DFT results

When gaseous MoI (name: molybdenum monoiodide) is calculated with ωB97M-V//ωB97X-D3(BJ), the contribution of molybdenum 5s atomic orbitals to the molecular orbital holding the excess electron in the relaxed anion is 50 %, the contribution of molybdenum 4d atomic orbitals to the molecular orbital holding the excess electron in the relaxed anion is 16 %, the contribution of iodine 5p atomic orbitals to the molecular orbital holding the excess electron in the relaxed anion is 15 %, the excess-electron orbital weight outside the occupied free-atom shells (relaxed anion) is 16 % and the rms radius of the anion orbital holding the extra electron after geometry relaxation is 2.5 Å.